Simulation summary

Fe13Ni3 [Amm2] | r²SCAN | theoretical band gap: 0.00 eV